Simulation summary

Mg7Cd8SnSi16P32 (space group P2) was studied in r2SCANh, where its calculated E$_{g}$ (with SOC) equals 0.87 eV, its theoretical density equals 3.24 g/cc and its decomposition energy (negative if stable) equals 22 meV atom⁻¹.

Within B3LYP, Cu16Al16SnTe15S16 (space group P1) is found to have a calculated E$_{g}$ (with SOC) of 1.32 eV, a theoretical density of 4.33 g/cc and a decomposition energy (negative if stable) of 71 meV atom⁻¹.

Y$_{4}$Bi$_{4}$AuInSn$_{6}$O$_{28}$ (space group P1, No. 1) was studied in r2SCANh, where its calculated E$_{g}$ (with SOC) equals 2.54 eV, its theoretical density equals 7.62 g/cc and its decomposition energy (negative if stable) equals 26 meV atom⁻¹.

Within HSE06 hybrid DFT, Cu2Ga2W3MoO16 (space group P1) is found to have a calculated E$_{g}$ (with SOC) of 4.21 eV, a theoretical density of 3.51 g/cc and a decomposition energy (negative if stable) of 19 meV atom⁻¹.

Pr$_{8}$CoV$_{3}$O$_{16}$(AsO$_{4}$)$_{4}$ (space group Cm, No. 8) was studied in HSE06 hybrid DFT (remark: 4f levels left out), where its calculated E$_{g}$ (with SOC) equals 2.83 eV.

LiMg$_{6}$InTe$_{8}$ (space group Imm2, No. 44) was studied in HSE06 hybrid DFT, where its calculated E$_{g}$ (with SOC) equals 1.46 eV.

Within r2SCANh, TlCuZn$_{10}$S$_{12}$ (space group Cm, No. 8) is found to have a calculated E$_{g}$ (with SOC) of 1.31 eV, a theoretical density of 4.52 g/cc and a decomposition energy (negative if stable) of 21 meV atom⁻¹.

Within r2SCANh, TlCu12In6Al5S24 (space group C2) is found to have a calculated E$_{g}$ (with SOC) of 1.49 eV, a theoretical density of 4.41 g/cc and a decomposition energy (negative if stable) of 7 meV atom⁻¹.

Within HSE06 hybrid DFT, Ca15OsO16 (space group Cmmm) is found to have a calculated E$_{g}$ (with SOC) of 2.89 eV.

Within HSE06 hybrid DFT, Mg15CdO16 (space group Im-3m) is found to have a calculated E$_{g}$ (with SOC) of 5.67 eV, a theoretical density of 3.98 g/cc and a decomposition energy (negative if stable) of 26 meV atom⁻¹.

Within HSEsol, Ca$_{36}$RhN$_{11}$Te$_{18}$ (space group P321, No. 150) is found to have a calculated E$_{g}$ (with SOC) of 2.13 eV, a theoretical density of 4.10 g/cc and a decomposition energy (negative if stable) of 16 meV atom⁻¹.

Within r2SCANh, TlMg$_{24}$Cd$_{7}$PS$_{31}$ (space group R3m, No. 160) is found to have a calculated E$_{g}$ (with SOC) of 1.77 eV, a theoretical density of 2.89 g/cc and a decomposition energy (negative if stable) of 68 meV atom⁻¹.

Within HSE06 hybrid DFT, Zn$_{8}$P$_{2}$SeS$_{3}$Br$_{2}$ (space group P$\bar{4}$, No. 81) is found to have a calculated E$_{g}$ (with SOC) of 2.73 eV, a theoretical density of 4.31 g/cc and a decomposition energy (negative if stable) of 18 meV atom⁻¹.

Sr$_{32}$Ge$_{7}$RuN$_{32}$ (space group C2, No. 5) was studied in r2SCANh, where its calculated E$_{g}$ (with SOC) equals 0.61 eV, its theoretical density equals 4.92 g/cc and its decomposition energy (negative if stable) equals 42 meV atom⁻¹.

Ag$_{11}$AuV$_{12}$F$_{72}$ (space group P2/m, No. 10) was studied in HSE06 hybrid DFT, where its calculated E$_{g}$ (with SOC) equals 1.44 eV.

Within HSE06 hybrid DFT, Mg9In14GeS32 (space group P1) is found to have a calculated E$_{g}$ (with SOC) of 1.11 eV.